DFT results

According to HISS, a regular Zr-O bond near the interface of amorphous-SiO$_2$-supported orthorhombic Hf$_{0.5}$Zr$_{0.5}$O$_2$(100) (0.6 Å into the orthorhombic Hf0.5Zr0.5O2 from interface 1, total charge 0, reaction: Zr-O + H2O → Zr-OH + H-O) (remark: one path at one site in one model; not checked against measurements) has an energy of the initial state relative to the neutral site alone and H2O in the gas of 0.03 eV and an energy of the final state relative to the neutral site alone and H2O in the gas of -0.44 eV.